DFT results

Q: What does r2SCAN+rVV10//rev-vdW-DF2 give for the reaction Ti(CH3CH(CH3)O)(CH3C(CH3)O)* → Ti(CH3CH(CH3)O)* + CH3C(CH3)O* on N/Ti-terminated TiN(100) (remark: the same calculation in rev-vdW-DF2 missed its lab check)?
A: The reaction barrier measured from the adsorbed reactant is 2.74 eV.

Q: What does optB88-vdW//rev-vdW-DF2 give for the reaction Ru(C2H5)Cp(CO)2* → Ru(cyclo[CCHCHCHCH])(C2H5)(CO)2* + H* on Ru(0001) precovered with 5.0 O per nm² (slab cell with a surface area of 1.59 nm²) (remark: the same calculation in rev-vdW-DF2 missed its lab check on clean surfaces' barriers)?
A: The reaction barrier measured from the adsorbed reactant is 0.62 eV, the transition-state energy referenced to the vapor-phase reactant is -1.48 eV and the TS energy shift, covered minus clean surface, gas-referenced is 0.86 eV.

Q: What does RPBE//rev-vdW-DF2 give for H loss from Ti(CH3)2* to give Ti(CH2)(CH3)* and H* on Si-terminated C49-TiSi2(021) (a axis shortest, b axis longest) (remark: a bond is so stretched that an adsorbate may be little more than its pieces; the barrier may be far too high, as the path may not begin at the reactant's lowest pose)?
A: The reaction barrier measured from the adsorbed reactant is 0.82 eV.

Task: estimate the optB88-vdW//rev-vdW-DF2 result for CH3OH(ads) → CH3O(ads) + H(ads) on Si-terminated tetragonal MoSi2(112) (remark: the same calculation in rev-vdW-DF2 missed its lab check).
Answer: reaction barrier measured from the adsorbed reactant 0.43 eV and transition-state energy referenced to the vapor-phase reactant -0.28 eV